DFT results

When a (001)-oriented surface of Al2BaSi2 (Cmcm, no. 63) (terminated by a half layer of Ba over Si) is calculated with r2SCAN, the outward displacement of the outermost Ba atoms relative to the slab centre is -0.19 Å. We ran r2SCAN on a (71-1)-oriented surface of Ga4O8Ti (C2/m, no. 12) (terminated by Ga4O8Ti over Ga4O8Ti) and found that its outward displacement of the outermost Ti atoms relative to the slab centre is -0.34 Å. We ran r2SCAN on the (112) surface of Rh2TiAl (I4/mmm) (ending in Rh2TiAl over Rh2TiAl) and found that its outward displacement of the outermost Rh atoms relative to the slab centre is -0.17 Å, its outward displacement of the outermost Ti atoms relative to the slab centre is -0.05 Å and its outward displacement of the outermost Al atoms relative to the slab centre is 0.08 Å. When a (101)-oriented surface of LaOSbZn (P4/nmm, no. 129) (terminated by La over ZnO) is calculated with r2SCAN, the outward displacement of the outermost La atoms relative to the slab centre is -0.30 Å. When a (010)-oriented surface of GaIrRuY2 (Imm2, no. 44) (terminated by Y over RuIrGa) is calculated with r2SCAN, the outward displacement of the outermost Y atoms relative to the slab centre is -0.25 Å. We ran r2SCAN+rVV10 on a (110)-oriented surface of B1 lanthanum monobismuthide (terminated by a half layer of LaBi over LaBi) and found that its outward displacement of the outermost La atoms relative to the slab centre is -0.24 Å and its outward displacement of the outermost Bi atoms relative to the slab centre is -0.03 Å. When a (10-10)-oriented surface of AuGdSn (P63mc, no. 186) (terminated by AuSn over 2 Gd) is calculated with r2SCAN, the outward displacement of the outermost Au atoms relative to the slab centre is -0.21 Å and the outward displacement of the outermost Sn atoms relative to the slab centre is 0.12 Å. When a (-113)-oriented surface of Ba4N4Zr (P-1, no. 2) (terminated by BaN over Ba2ZrN2, BaN and BaN) is calculated with r2SCAN, the outward displacement of the outermost Ba atoms relative to the slab centre is -0.26 Å and the outward displacement of the outermost N atoms relative to the slab centre is -0.59 Å. When a (101)-oriented surface of cadmium tin diphosphide chalcopyrite (terminated by a half layer of P over Cd, P and Sn) is calculated with r2SCAN+rVV10, the outward displacement of the outermost P atoms relative to the slab centre is -0.38 Å. When the (111) surface of EuRh2 (Fd-3m) (ending in half a plane of Rh over Eu) is calculated with r2SCAN, the outward displacement of the outermost Rh atoms relative to the slab centre is -0.18 Å. We ran r2SCAN on the (0001) surface of SrNi3Ge2 (P63/mmc) (ending in half a plane of Sr over Ge) and found that its outward displacement of the outermost Sr atoms relative to the slab centre is -0.25 Å. When a (100)-oriented surface of Ag5Cu (P4/mmm, no. 123) (terminated by a half layer of CuAg2 over 3 Ag) is calculated with r2SCAN, the outward displacement of the outermost Cu atoms relative to the slab centre is -0.41 Å and the outward displacement of the outermost Ag atoms relative to the slab centre is -0.18 Å. When a (001)-oriented surface of Cr2O16P5 (P2/c, no. 13) (terminated by O over O and P) is calculated with r2SCAN, the outward displacement of the outermost O atoms relative to the slab centre is 0.12 Å. We ran r2SCAN on a (011)-oriented surface of LaO7TaY2 (Cmcm, no. 63) (terminated by O over 2 O) and found that its outward displacement of the outermost O atoms relative to the slab centre is -0.06 Å. When the (10-1) surface of Sn2O3 (C2/m) (ending in O over SnO) is calculated with r2SCAN+rVV10, the outward displacement of the outermost O atoms relative to the slab centre is -0.17 Å. When a (110)-oriented surface of Co2N4Sr5 (P4/ncc, no. 130) (terminated by a half layer of Sr over CoN2) is calculated with r2SCAN, the outward displacement of the outermost Sr atoms relative to the slab centre is -0.28 Å. We ran r2SCAN+rVV10 on a (100)-oriented surface of Ba2Sb2Sr (P21/c, no. 14) (terminated by Sr over Sb) and found that its outward displacement of the outermost Sr atoms relative to the slab centre is 0.12 Å. When a (201)-oriented surface of calcium ferrite-type magnesium aluminium oxide (Pnma, no. 62) (terminated by Al over O) is calculated with r2SCAN, the outward displacement of the outermost Al atoms relative to the slab centre is -0.05 Å. We ran r2SCAN on a (0001)-oriented surface of hexagonal GaInO3 (P63/mmc, no. 194) (terminated by a half layer of GaO over O) and found that its outward displacement of the outermost O atoms relative to the slab centre is 0.56 Å and its outward displacement of the outermost Ga atoms relative to the slab centre is -0.13 Å. We ran r2SCAN on a (10-11)-oriented surface of AsSSc2 (R-3m, no. 166) (terminated by a half layer of S over Sc) and found that its outward displacement of the outermost S atoms relative to the slab centre is -0.09 Å. We ran r2SCAN on a (11-1)-oriented surface of Ba3Ca2N6Si2 (C2/c, no. 15) (terminated by a half layer of Ca over N) and found that its outward displacement of the outermost Ca atoms relative to the slab centre is -0.19 Å. When a (001)-oriented surface of stannite-type CuGaS4Zn2 (terminated by a half layer of Zn over 2 S) is calculated with r2SCAN, the outward displacement of the outermost Zn atoms relative to the slab centre is -1.10 Å. When a (001)-oriented surface of BiInS2 (C2/m, no. 12) (terminated by a half layer of In over S) is calculated with r2SCAN+rVV10, the outward displacement of the outermost In atoms relative to the slab centre is -1.11 Å. When a (100)-oriented surface of P3Ti4 (I-43d, no. 220) (terminated by a half layer of P over 2 Ti) is calculated with r2SCAN, the outward displacement of the outermost P atoms relative to the slab centre is 0.03 Å. We ran r2SCAN on a (100)-oriented surface of Ag3P7Sn (P21/m, no. 11) (terminated by Ag2Sn over 3 P) and found that its outward displacement of the outermost Sn atoms relative to the slab centre is -0.33 Å and its outward displacement of the outermost Ag atoms relative to the slab centre is -0.39 Å. We ran r2SCAN+rVV10 on a (001)-oriented surface of C9H11Cd2NO13 (P-1, no. 2) (terminated by H over 2 H (out of H2O), a half layer of H, O (out of H2O), O, HO and Cd) and found that its outward displacement of the outermost H atoms relative to the slab centre is -0.29 Å. We ran r2SCAN on a (100)-oriented surface of Ba2Fe2N3 (Cmce, no. 64) (terminated by a half layer of Ba over Fe2N3) and found that its outward displacement of the outermost Ba atoms relative to the slab centre is -0.83 Å. We ran r2SCAN on a (110)-oriented surface of B3CoTi (Cmcm, no. 63) (terminated by Ti over Co) and found that its outward displacement of the outermost Ti atoms relative to the slab centre is -0.10 Å. We ran r2SCAN on a (103)-oriented surface of Al4Ge2La2Ni (I4/mmm, no. 139) (terminated by La over Al) and found that its outward displacement of the outermost La atoms relative to the slab centre is -0.08 Å. When a (010)-oriented surface of BHf3N2 (Immm, no. 71) (terminated by BHf3N2 over BHf3N2) is calculated with r2SCAN, the outward displacement of the outermost N atoms relative to the slab centre is -0.03 Å, the outward displacement of the outermost Hf atoms relative to the slab centre is -0.11 Å and the outward displacement of the outermost B atoms relative to the slab centre is 0.11 Å. We ran r2SCAN on a (100)-oriented surface of CaLa3O4Se3 (Amm2, no. 38) (terminated by a half layer of LaOSe over LaO) and found that its outward displacement of the outermost O atoms relative to the slab centre is -0.07 Å, its outward displacement of the outermost La atoms relative to the slab centre is -0.24 Å and its outward displacement of the outermost Se atoms relative to the slab centre is 0.10 Å. We ran r2SCAN+rVV10 on a (100)-oriented surface of dineodymium tritelluride (Pnma, no. 62) (terminated by Te over Nd and Te) and found that its outward displacement of the outermost Te atoms relative to the slab centre is 0.14 Å.